First-principles data

the gas-phase reaction WCl5(SMe2) → WCl5 + Me2S by CCSD(T)//PBE0-D3(BJ) (remark: spin-orbit coupling is treated only roughly) => bond dissociation enthalpy at 298 K 94.0 kJ/mol
a-InGaZnO₄ at a low density of 5.53 g/cm³, In atom (bonded to 6 O; 3.80 Å from the defect) at an O vacancy holding one H (charge -1; as H on metal; the missing O was bonded to 3 In and 1 Ga; nearest metals Ga at 1.9 Å, In at 2.6 Å, In at 2.7 Å, In at 3.1 Å and Ga at 3.2 Å) by DFT-r2SCAN (remark: not checked against measurements; a learned potential made the glass; metals trap two of the electrons, and in HSE06 such forms are almost never as stable as charge +1; includes a lasting rearrangement of the glass; without the cell's charged background, about 0.2 eV higher per unit of positive charge; with the core hole its sign may differ) => initial-state chemical shift of the In 1s binding energy from its mean in the defect-free film -0.13 eV, defect-induced initial-state shift in the In 1s binding energy of the same atom -0.05 eV